orthorhombic Ge1 Li8 O8 Sn1 (space group Amm2), sheared by +4.5% between the [010] and [001] axes; PET-MAD-S 1.6 (machine-learned potential); energy relative to the unstrained cell: 2.555 meV/atom; shear stress: 1.854 GPa
orthorhombic Mo1 Nb1 S8 Ti2 (space group Pmm2), -1% strain applied along the [100] axis; rev-vdW-DF2; density of states within about 0.4 eV of the Fermi level: 0.490 states/eV per atom; energy relative to the unstrained cell: 1.073 meV/atom; uniaxial stress, positive in tension: -1.623 GPa